Computed values

crystal & space group & functional & remark & calculated optical absorption onset relative to Eg [eV] & absorption threshold for vertical transitions at α = 10 μm⁻¹ [eV] & direct optical absorption coefficient α at λ = 589 nm [per μm] & photovoltaic efficiency limit of a 0.5 μm film from direct optical transitions [%] \\
\hline
AlInCu₂Te₄ & No. 121 & r2SCAN+rVV10 shifted to the HSE06 gap & - & 0.05 & 2.11 & 9.8 & 30.7 \\
Pr2ZrSe5 & Pnma & r2SCAN shifted to the HSE06 gap & 4f levels left out & 0.53 & 2.51 & 2.3 & 18.4 \\
AlBaLiAs₂ & No. 12 & r2SCAN shifted to the HSE06 gap & - & 0.18 & 2.59 & 3.8 & 25.7 \\
K2ThSnS4 & P2/m & r2SCAN+rVV10 shifted to the HSE06 gap & - & 0.90 & 3.11 & 0.00 & 5.4 \\